| Formula | Space group | Case | Theory | Remark | Result |
|---|---|---|---|---|---|
| the reaction CH3CH(CH3)OH* → CH3CH(CH3)O* + H* on Mo(110) precovered with 2.3 (EtCp) per nm² | - | 1.75 nm² cell | rev-vdW-DF2 | this method missed its lab check on clean surfaces' barriers; the clean surface's cell may differ in width | transition-state destabilisation relative to the clean surface, both energies referenced to the gas (positive = less stable) 0.40 eV |
| breaking by water, helped by NH$_3$, of the Si-Si bond of an edge Si(OH)F-Si on a ten-atom silicon cage capped with H (a (100)-face cluster model of silicon), in aqueous solution | - | 3 additional explicit H₂O, etchant at 1 mol L⁻¹, associative reaction path | ωB97M-V/SMD//B3LYP-D4 | this method missed its lab check | gas-phase electronic energy term in the Gibbs free energy barrier ΔG‡ at 25 °C -38.4 kJ/mol; continuum solvation contribution to the Gibbs energy of activation at 25 °C 17.7 kJ/mol; ΔZPE‡ at 25 °C 3.2 kJ/mol; ΔH$_{therm}$ contribution to ΔG‡(25 °C) -2.1 kJ/mol; entropy term (-TΔS) of the free energy barrier at 25 °C 62.1 kJ/mol |
| Si (silicon) | - | sulfur–zinc defect pair (S$_{\mathrm{Si}}$–Zn$_{\mathrm{Si}}$), spin-polarized, total moment 1 μB at charge state +1 and 0 μB at charge state 0 | DD-r2SCAN | - | (+/0) CTL above the VBM 0.03 eV; (+/0) CTL below the CBM 1.12 eV |
| hexagonal lanthana | P$\bar{3}$m1 | fluorine on the oxygen site, at the O site with 6 La neighbors (average distance 2.73 Å), spin moment 0 μB in the +1 charge state and 1 μB in the 0 charge state | r2SCAN + one-dimensional multiphonon theory with HSE06 coupling | from an extrapolated curve; other routes probably dominate; such values missed their lab check badly, and real capture can be far faster | electron capture cross section by direct multiphonon emission at 300 K for the defect in charge state +1 2.5e-16 cm² |
| a shorted capacitor of tetragonal (P4mm) PbTiO3 (001) on SrO-ended SrRuO3(001) and under Ir(001) | - | 17 cation planes thick, ending in TiO2, cubic perovskite SrRuO3 and fcc Ir strained to fit the film, abrupt single-domain model, polarized away from the top interface | TASK on r2SCAN+rVV10 geometries | the same calculation in HSE06 missed its lab check; carriers spilled into the film in r2SCAN+rVV10, so barriers and fields reflect a pinned band edge, not the interface | Schottky barrier for electrons Φ$_{Bn}$ (P away from the contact) 0.72 eV; Φ$_n$ (P pointing toward the interface) -0.40 eV; hole barrier height for polarization directed away from the interface 1.79 eV; E$_F$ − E$_V$ at the interface that the polarisation points towards 2.92 eV |
| In substituting for P near the pseudomorphic In$_{0.5}$Ga$_{0.5}$As/InP(001) interface | - | 5.2 Å inside the InP layer from interface no. 1, 4-fold In coordination | HSE06 | one site in one model | net magnetic moment (spin only) in charge state -1 1 μB; length of the shortest bond formed by the In atom, with In, in the -1 charge state 2.660 Å; intrinsic atomic orbital (IAO) partial charge of In in charge state -1 -0.32 e; Hirshfeld spin population of the most spin-polarized atom, In, charge state -1 0.26 μB |
| amorphous Ta2O5 with 4.7 OH per nm² | - | surface O atom (bonded to H and Ta, and to Hf of the adsorbate; donating an H bond to O; 1.1 Å below the adsorbate-free surface's top heavy atom) beside the adsorbed product of the step O-Hf(NEtMe)3* + H2O → O-Hf(NEtMe)2(OH)* + HNEtMe (earlier: Hf(NEtMe)4 binds at O-H and loses NEtMe as HNEtMe), coverage 0.79 per nm² | HSE06 ΔSCF on r2SCAN+rVV10 geometries | its lab check passed, but had no case like this; one small patch, and a learned potential made the glass; the surface is metastable, as it has a lower form; the product may have lower forms | O 1s BE (vs. E$_{vac}$ of the adsorbate-free surface, one-point calibration to experiment) 536.40 eV; O 1s binding energy shift relative to the substrate peak 1.09 eV |
| α-aluminum oxide | - | carbon–silicon defect pair (C$_{\mathrm{Al}}$–Si$_{\mathrm{Al}}$), charge -1, spin 1/2, about C1 symmetry, nucleus: Si with 3 O at 1.61 to 1.63 Å and 1 C at 1.79 Å, part of the defect, 1.79 Å from the atom with the most spin | HSE06 | the isotropic part lacks core polarization | isotropic hyperfine interaction with the ²⁹Si nucleus 7.61 MHz; anisotropic ²⁹Si hyperfine constant b (A∥ = a + 2b) -2.95 MHz |
| 3C-silicon carbide | F$\bar{4}$3m | beryllium on the silicon site, 3C polytype, charge -1, spin 1/2, about C3v symmetry, nucleus: Si with 4 C at 1.88 to 1.89 Å, 3.47 Å from the atom with the most spin, mean of 3 alike | DD-PBE0 on HSE06 geometries | - | Voronoi spin population of the atom -0.001 electrons |
| SiCl4 adsorbed on Si-terminated Mo3Si(110) precovered with 8.9 O per nm² | - | 1.35 nm² cell | rev-vdW-DF2 | the layer has a lower arrangement that the search missed | net Bader charge of the adsorbate 0.02 e; adsorption-induced work function shift Δφ -0.13 eV; highest harmonic vibrational frequency of the adsorbate 600 1/cm |
| sphalerite (zinc sulphide) | - | sulfur-on-zinc antisite, lowest-energy configuration for each charge state | DD-r2SCAN | not checked against measurements | relaxation volume of the defect with charge 0 10.1 Å^3; (dE_f/dε_∥)_min over orientations, (001) biaxial strain, tension positive, q = 0 -68 meV/%; (dE_f/dε_∥)_max over orientations, (001) biaxial strain, tension positive, q = 0 15 meV/%; lowest slope of formation energy vs. tensile strain among defect orientations, uniaxial stress along [110], charge 0 -36 meV/%; dE_f/dε for uniaxial stress ∥ [110] (ε > 0 in tension, q = 0, max. over orientations) 51 meV/% |
| initially bare Au(111), after adsorbing 27.5 O per nm² | - | 0.87 nm² cell | rev-vdW-DF2//r2SCAN+rVV10 | a rebuilt layer, which a real surface needn't reach; r2SCAN+rVV10 missed its lab check on level shifts | work function 6.83 eV; change in work function from the unmodified surface 1.39 eV |
| amorphous In-Ga-Zn oxide (In:Ga:Zn = 1:1:2) | - | Zn atom (bonded to 4 O; 2.91 Å from the defect) at interstitial H (charge -1; as a hydroxyl; nearest metals Ga at 2.3 Å, Ga at 2.4 Å, In at 2.8 Å, In at 2.8 Å and Zn at 2.9 Å) | r2SCAN | not checked against measurements; a learned potential made the glass; it may ionize in a larger cell; metals trap two of the electrons, and in HSE06 such forms are almost never as stable as charge +1; includes a lasting rearrangement of the glass; without the cell's charged background, about 0.2 eV higher per unit of positive charge; with the core hole its sign may differ | ΔE$_B$(Zn 1s, initial state) with respect to the pristine-film Zn average 0.08 eV; Zn 1s binding energy shift in the initial-state approximation, relative to the same atom without the defect -0.31 eV |
| α-cristobalite SiO2(101) with 4.9 single silanols per nm² | - | band of the O-H stretch of OH bonded to La and Si (one mode per cell) at the reacting site before the step La-O-H* + HfCl4 → La-O-HfCl3* + HCl (earlier: LaCp3 binds at O-H and loses Cp as CpH, then H2O replaces the grafted group's Cp with OH, releasing CpH (twice)), 1.6 nm² cell | rev-vdW-DF2 | such values missed their lab check in r2SCAN+rVV10; other bonds also changed, which the equation doesn't show | ω$_{harm}$ 3635 1/cm |
| amorphous indium gallium zinc oxide with an atomic ratio of In:Ga:Zn = 1:3:2 | - | O atom (bonded to 1 In, 1 Ga and 1 Zn at 1.95 to 2.10 Å), pristine structure from quench run 8 | r2SCAN with semicore states | such values missed their lab check; a learned potential made the glass | ¹⁷O quadrupole coupling C_Q (eQV_zz/h) 4.74 MHz |
| adsorbed CH$_3$Cl on Rh(100) | - | - | detailed balance with unit sticking on optB88-vdW//rev-vdW-DF2 | the same calculation in rev-vdW-DF2 missed its lab check on binding energies | log₁₀ of the desorption rate coefficient in s⁻¹ at 200 °C 8.3; log₁₀ of the desorption rate coefficient in s⁻¹ at 300 °C 9.4; log₁₀ of the desorption rate coefficient in s⁻¹ at 400 °C 10.1 |